Simulation summary

Task: estimate the MACE-MPA-0 (machine-learned potential) result for In-site Ga (Ga_In) in Mg6RhIn2 (space group P31m) (1 in 12).
Answer: substitution energy -0.1 eV

Q: What does r2SCAN give for a neutral vanadium-on-Mo antisite in V2Mo (space group Fd-3m) (24-atom cell)?
A: The density of states within about 0.4 eV of the Fermi level is 0.652 states/eV per atom.